Calculated properties

compound; space group; system; method; remark; N(E) within ~0.4 eV of EF [states/eV per atom]
Ta4W2Mo3; P-3m1; Hf substituting for Ta (next to 7 Mo, 4 Ta and 3 W), 25% Hf; GGA-PBEsol; -; 0.776
W-Pd compound WPd₂; I4/mmm; Mo substitutional on W, 20% Mo-doped; HSE; -; 0.552
scandium indium bismuth oxide Sc₄InBiO; P2₁/m; neutral Sc vacancy (site 3 of 3), 28-atom host supercell; GGA-PBEsol; doubtful: it relaxed to a cell whose proportions differ from the given one's by over 8%; 0.724
Sc-Pd-In compound ScPd₅In₂; I4/mmm; neutral Sc vacancy, 32-atom host supercell; r²SCAN; -; 0.394